First-principles data

Calculations on a two-dimensional crystal of CaH2O2 (-3% biaxial strain in its plane) with r²SCAN yield a theoretical smallest direct gap of 4.452 eV. With HSE06, we obtain for spinel MgY2S4 a theoretical smallest direct gap of 2.778 eV.